First-principles data

Task: estimate the r²SCAN result for a neutral Cl self-interstitial in Cs2ClI [R-3m] (28-atom supercell, elemental reference states) (remark: doubtful: it includes the strain energy of another functional's geometry).
Answer: formation energy 0.8 eV

Task: estimate the MS2 result for a 2D sheet of CdI2-type HfSe2 (2-layer stack).
Answer: ionization potential 5.7 eV

Task: estimate the DFT-LDA result for a sheet of SnGeBi4S8 [C2/m] (1 layer).
Answer: electron affinity 5.8 eV

In experiments on Ag2CO3 (monoclinic, P21/m), the density is 6.077 g/cm³ (293 K).
Q: What does r²SCAN give for Ag2CO3 [P63/mmc]?
A: The density is 5.638 g/cm³, the mean distance to the nearest neighbour is 1.698 Å, the lattice constant a is 5.142 Å, the lattice constant c is 7.093 Å and the mean distance from Ag to its 6 nearest neighbours is 2.509 Å.

Measurements on InP (F-43m) find a surface energy of 0.86 J/m² ((110) face, fracture surface energy).
Q: What does GGA-PBEsol give for the (10-10) surface of wurtzite InP [P63mc] (3.6 Å film)?
A: The surface energy is 0.5 J/m2.

Q: What does GGA-PBE give for a neutral missing O atom in YAuO2 [P63/mmc] (in-plane strain: -1.5% biaxial, plane: (0001), cell size: 32 atoms, μi = μi(pure element))?
A: The formation energy is 3.6 eV.

Q: What does r²SCAN give for a (100)-oriented IrPd2NiGe2 surface [P4/nmm] (5.6 Å thick) (remark: doubtful: it includes the strain energy of another functional's geometry)?
A: The surface energy is 1.5 J/m2.

Q: What does r2SCAN+SOC give for As incorporated on the S sublattice (site 3 of 3) in TaMoS3Se [P3m1] (substitution level 1/12)?
A: The density of states within about 0.4 eV of the Fermi level is 0.344 states/eV per atom.

Task: estimate the GGA-PBEsol result for a (110)-oriented CuAl3 surface [P4/mmm] (7.9 Å thick) (remark: doubtful: the k-mesh, or the interpolation on it, may be too coarse).
Answer: density of states within about 0.2 eV of the Fermi level 0.422 states/eV per atom

Q: What does SCAN give for Cs2Sn2Cl3Br3 [Amm2]?
A: The hole mass (harmonic mean over directions) is 0.177 m_e.

Q: What does GGA-PBE give for Ti4NiPt3Si4 [P-43m]?
A: The formation energy is -0.9 eV/atom.

Q: What does GGA-PBEsol give for a (11-20)-oriented LiCuClBr surface [P3m1] (7.8 Å thick)?
A: The electron affinity is 2.9 eV.

Task: estimate the GGA-PBEsol result for a (010)-oriented GeSiO4 surface [Cmmm] (15.3 Å thick).
Answer: surface energy 1.2 J/m2

Task: estimate the GGA-PBE result for Fe2CoNiB4 [Pm].
Answer: density of states within about 0.4 eV of the Fermi level 0.555 states/eV per atom, spin polarisation near the Fermi level -40.92 % and largest spin moment on one atom 0.747 μB

In experiments on GaP (cubic, F-43m), the electron affinity is 4 eV.
Task: estimate the WC result for a (11-20)-oriented hexagonal GaP surface (5.8 Å thick).
Answer: electron affinity 4.5 eV

Task: estimate the GGA-PBEsol result for the (010) surface of In2AlAs2Sb [Imm2] (6.5 Å film).
Answer: surface energy 0.6 J/m2